First-principles data

r²SCAN gives Ge at a Σ = 5 (001) twist boundary in fcc Rh (replacing the least crowded rhodium atom, one solute atom for every 0.72 nm²) (remark: this method missed its lab check) an E_seg vs. substitutional solute in bulk Rh (E_seg < 0: segregation favored) of -0.06 eV.